| Crystal | System | Functional | Remark | ε(+5/+4) − E_VBM, a-InGa3Zn2O8 [eV] | Trap level (+5/+4) below EC of a-InGa3Zn2O8 [eV] | ε(+5/+4) − E_VBM, a-HfO2 [eV] | Trap level (+5/+4) below EC of a-HfO2 [eV] |
|---|---|---|---|---|---|---|---|
| nitrogen substituting for oxygen near the interface of amorphous HfO2 on amorphous InGa3Zn2O8 | z = 0.6 Å into a-InGa3Zn2O8 (z = 0 at interface 1), bonding neighbors: 1 Ga, 1 Hf, 1 Zn | HSE06 hybrid DFT | one site in one model; a metastable level; the glass itself may hold the carrier; includes a wider rearrangement of the stack; not converged with the cell's size; an unsure charge correction; this method missed its lab check | 2.67 | 0.19 | 2.13 | 3.43 |